Simulation summary

When ZrNi2BeBC [I4mm] is calculated with DFT (r2SCAN), the density is 6.25 g/cm³, the energy above competing phases is 208 meV/atom, the cohesive energy is 5.85 eV/atom and the states at Fermi level is 0.38 per eV per atom.
When δ-molybdenum mononitride [P6$_3$mc] is calculated with DFT (r2SCAN), the density is 9.09 g/cm³, the energy above competing phases is 32 meV/atom, the cohesive energy is 5.71 eV/atom and the states at Fermi level is 0.34 per eV per atom. Experimentally, MoN (hexagonal) has a density of 9.2 g/cm³ (298 K).
We ran vdW-DF-cx on bismuth indium telluride (Bi$_2$In$_2$Te$_5$) [P$\bar{3}$m1] and found that its density is 7.44 g/cm³, its energy above competing phases is 50 meV/atom and its states at Fermi level is 0.46 per eV per atom.
When LiAuAl2 [F-43m] is calculated with DFT (r2SCAN), the density is 6.98 g/cm³, the cohesive energy is 3.34 eV/atom and the states at Fermi level is 0.241 per eV per atom.
We ran DFT (r2SCAN) on intermetallic Sc$_4$ZrAu$_5$ [R$\bar{3}$m] and found that its density is 10.69 g/cm³, its cohesive energy is 4.67 eV/atom and its states at Fermi level is 0.669 per eV per atom.
We ran r2SCAN+rVV10 on InSnSiAs [R3m] and found that its density is 5.06 g/cm³, its energy above competing phases is 106 meV/atom and its cohesive energy is 3.57 eV/atom.
We ran r2SCAN+rVV10 on intermetallic Ta$_2$Ru$_4$CdSn [I4$_1$/amd] and found that its density is 13.24 g/cm³, its energy above competing phases is -46 meV/atom and its cohesive energy is 6.40 eV/atom.
When MoO$_3$ (molybdenum(VI) oxide) [P31m] is calculated with r2SCAN+rVV10, the density is 3.93 g/cm³, the energy above competing phases is 27 meV/atom and the cohesive energy is 5.70 eV/atom. Experimentally, MoO3 (Pnma) has a density of 4.7 g/cm³ (298 K). Experimentally, MoO3 (orthorhombic, Pnma) has a cohesive energy of 2136 kJ/mol (atomization energy at 0 K).
We ran DFT (r2SCAN) on GeSiO4 [Cmmm] and found that its density is 5.35 g/cm³, its energy above competing phases is 95 meV/atom and its cohesive energy is 5.64 eV/atom.
We ran DFT (r2SCAN) on intermetallic Sc$_5$MgOs$_4$ [R$\bar{3}$m] and found that its density is 9.74 g/cm³, its energy above competing phases is 54 meV/atom, its cohesive energy is 5.75 eV/atom and its states at Fermi level is 0.68 per eV per atom.
We ran DFT (r2SCAN) on magnesium vanadium oxide (MgVO$_3$) [R3c] and found that its density is 4.16 g/cm³ and its cohesive energy is 5.74 eV/atom.
We ran rev-vdW-DF2 on Hf2TiS6 [C2/m] and found that its density is 5.24 g/cm³ and its energy above competing phases is 14 meV/atom.
When lithium copper silicide (LiCuSi) [Pnma] is calculated with DFT (r2SCAN), the density is 3.89 g/cm³, the energy above competing phases is 64 meV/atom, the cohesive energy is 3.54 eV/atom and the states at Fermi level is 0.23 per eV per atom.
We ran r2SCAN+rVV10 on PbSn$_3$Ge$_2$Te$_6$ [P3m1] and found that its density is 6.67 g/cm³, its energy above competing phases is 27 meV/atom and its cohesive energy is 3.27 eV/atom.
When lanthanum boride (LaB) [Cmcm] is calculated with r2SCAN+rVV10, the density is 5.61 g/cm³, the energy above competing phases is 38 meV/atom, the cohesive energy is 5.63 eV/atom and the states at Fermi level is 0.75 per eV per atom.
We ran DFT (r2SCAN) on SrHg3Ti4O12 [R-3] and found that its density is 7.67 g/cm³, its energy above competing phases is 35 meV/atom and its cohesive energy is 5.23 eV/atom.
We ran r2SCAN+rVV10 on Sc$_2$PoS$_2$ [Immm] and found that its density is 4.71 g/cm³ and its cohesive energy is 5.22 eV/atom.
When Mo5Ge2As2 [C2/m] is calculated with DFT (PBEsol), the density is 8.78 g/cm³, the energy above competing phases is 16 meV/atom and the states at Fermi level is 0.36 per eV per atom.
When iron aluminum sulfide (Fe$_9$Al$_3$S$_{16}$) [P$\bar{4}$m2] is calculated with DFT (r2SCAN), the density is 3.62 g/cm³, the energy above competing phases is 60 meV/atom, the cohesive energy is 4.26 eV/atom and the states at Fermi level is 0.33 per eV per atom.
We ran DFT (r2SCAN) on Lu4Sb3Se [Cmmm] and found that its density is 8.93 g/cm³, its energy above competing phases is 4 meV/atom, its cohesive energy is 4.80 eV/atom and its states at Fermi level is 0.22 per eV per atom.
We ran DFT (r2SCAN) on cadmium rhodium selenide (CdRh$_2$Se$_4$) [Fd$\bar{3}$m] and found that its density is 6.88 g/cm³, its energy above competing phases is -1 meV/atom and its cohesive energy is 3.74 eV/atom.
When AlSbSe$_3$ [Cmc2$_1$] is calculated with rev-vdW-DF2, the density is 4.63 g/cm³ and the energy above competing phases is 29 meV/atom.
We ran DFT (r2SCAN) on MgCN$_2$ (magnesium cyanamide) [R$\bar{3}$m] and found that its density is 2.46 g/cm³, its energy above competing phases is -317 meV/atom and its cohesive energy is 5.48 eV/atom.
We ran DFT (r2SCAN) on Zr3N4 [Pnma] and found that its density is 6.30 g/cm³, its energy above competing phases is -28 meV/atom and its cohesive energy is 6.98 eV/atom. In the lab, Zr3N4 (cubic (c-Zr3N4), I-43d) shows a density of 7.15 g/cm³.
We ran DFT (r2SCAN) on PbNd3Sn3TaO14 [P3121] and found that its density is 7.72 g/cm³ and its energy above competing phases is 15 meV/atom.
We ran r2SCAN+U+rVV10 on brownmillerite-type Ca$_2$Co$_2$O$_5$ [Pnma] and found that its density is 4.36 g/cm³ and its states at Fermi level is 0.09 per eV per atom.
When Al$_6$TeO$_{12}$ [R$\bar{3}$] is calculated with DFT (r2SCAN), the density is 4.74 g/cm³, the energy above competing phases is 51 meV/atom and the cohesive energy is 5.87 eV/atom.
When intermetallic V$_4$Mn$_3$Al [R3m] is calculated with DFT (r2SCAN), the density is 6.21 g/cm³, the cohesive energy is 4.24 eV/atom and the states at Fermi level is 0.51 per eV per atom.
When GaB$_4$N$_5$ [I$\bar{4}$m2] is calculated with DFT (r2SCAN), the density is 4.46 g/cm³, the energy above competing phases is 259 meV/atom and the cohesive energy is 6.13 eV/atom.
We ran DFT (r2SCAN) on fcc gallium and found that its density is 6.43 g/cm³, its cohesive energy is 2.69 eV/atom and its states at Fermi level is 0.379 per eV per atom. Measurements on Ga (Cmce) find a cohesive energy of 2.82 eV per atom (heat of atomization). Measurements on Ga (α, Cmce) find a density of 5.9 g/cm³.
When Si$_3$O$_6$I [R$\bar{3}$m] is calculated with r2SCAN+rVV10, the density is 3.01 g/cm³, the energy above competing phases is 31 meV/atom and the cohesive energy is 6.02 eV/atom.
We ran r2SCAN+rVV10 on calcium iridium tin antimonide (CaIr$_4$Sn$_2$Sb$_{10}$) [P1] and found that its density is 9.26 g/cm³, its energy above competing phases is -7 meV/atom and its cohesive energy is 4.43 eV/atom.